crystal & symmetry & case & functional & remark & result \\
\hline
titanium diboride & P6/mmm, No. 191 & mode I cleavage on (10$\bar{1}$0), AlB2-type structure & r2SCAN & this method missed its lab check; r2SCAN probably overstates the clean faces' magnetism; leaves out plastic flow and lattice trapping & Griffith K_Ic for the least tough crack-front direction 2.31 MPa m^0.5; ideally brittle (Griffith) mode I toughness, maximised over crack front orientation 2.40 MPa m^0.5 \\
amorphous In-Zn mixed oxide with a molar In-to-Zn ratio of 1:2 & - & O atom (bonded to 4 Zn at 1.92 to 1.99 Å), defect-free, quenched sample 5 & HSE06 on r2SCAN geometries & such values missed their lab check; a learned potential made the glass & ¹⁷O quadrupolar coupling constant C_Q -2.44 MHz \\